With hybrid DFT (HSE06), we obtain for a film with its surfaces parallel to the (010) planes of MnFe₃Co (about 8 Å thick, orientation given in the ordered crystal's axes, with palladium in place of the outermost manganese) a density of states within about 0.2 eV of the Fermi level of 0.400 states/eV per atom, a spin polarisation near the Fermi level of -46.31 % and a largest spin moment on one atom of 3.584 μB.
With AM05, we obtain for a film with its surfaces parallel to the (112̄0) planes of Mg₄PtPdGe₂ (approx. thickness 9 Å, Zn instead of the outermost Mg) a work function of 4.39 eV.
With r2SCAN+rVV10, we obtain for the Hᵢ⁰ defect in Mg₃MoO₆ (R3̄, #148) (40-site supercell) (remark: doubtful: differences from other cells or methods may come from unequal k-meshes, smearings or other settings) a largest spin moment on one atom of 0.542 μB.
With DFT (PBEsol), we obtain for Sc4STe5 (C2/m) a volume of 26.3 Å³ per atom.
With hybrid DFT (HSE06), we obtain for the Sn_Bi defect in Pt₅InBi (P4/mmm, #123) (on 1 of 4 sublattice sites) a density of states within about 0.4 eV of the Fermi level of 0.245 states/eV per atom.
With DFT (PBEsol), we obtain for the (0001) surface of Mg4Cu2Zn (R-3m) (21.1 Å film) a density of states within about 0.2 eV of the Fermi level of 0.355 states/eV per atom.
Calculations on GeS₂ (germanium disulfide) (P2₁/c, #14) with DFT (LDA) yield a formation energy of -0.42 eV per atom. Experiment gives GeS2 (phase not stated) a formation enthalpy of -125.4 kJ/mol (298 K).
With hybrid DFT (HSE06), we obtain for the (100) surface of Sc3Pd2 (P4/mbm) (7.3 Å film) a calculated band gap of 0.00 eV.
Calculations on the Y_Zr defect in ordered Zr₀.₅Ti₀.₅Te₂ (P2/m, #10) (on 1 of 4 sublattice sites) with r2SCAN+rVV10 yield a density of states within about 0.4 eV of the Fermi level of 0.289 states/eV per atom.
Calculations on the (11-20) surface of PdNi5 (P-6m2) (3.8 Å film) with DFT (r2SCAN) yield a work function of 4.46 eV.
With DFT (PBEsol), we obtain for Ca₂Ag (Pnma, #62) a lowest optical phonon at the zone centre (negative if imaginary) of 30.25 cm⁻¹.
Calculations on Po₆Bi₄As₂Se₃ (C2/m, #12) with HSE06+D3(BJ) (remark: doubtful: it includes the strain energy of another functional's geometry) yield an energy of mixing from Po2As2Se and Po2Bi2Se in the R-3m structure of 21.07 meV/atom.
With DFT (r2SCAN), we obtain for Ti₂Cr (I4/mmm, #139) a lattice constant a of 3.071 Å, a lattice constant c of 9.613 Å, a density of 5.412 g/cm³, a mean distance to the nearest neighbour of 2.586 Å and a shortest distance between two atoms of 2.586 Å.
With DFT (r2SCAN), we obtain for the S_Te defect (site 2 of 2) in La₈Bi₃Te₄Se (R3̄m, #166) (on 1 of 8 sublattice sites) a lattice constant a of 9.177 Å, a lattice constant c of 22.37 Å, a mean distance from the doped site to its 6 nearest neighbours of 3.053 Å and a change in volume per atom of -1.720 %.
With MS-B86bl, we obtain for Ga3SiCP2N (Pm) a mean electron effective mass of 0.18 electron masses.
Calculations on the I_Cl defect (site 2 of 3) in K₂MnHgCl₆ (P1̄, #2) (on 1 of 18 sublattice sites) with hybrid DFT (HSE06) (remark: not the ground state; doubtful: this method may have relaxed the cell to another structure than the given one) yield a substitution energy of 0.63 eV.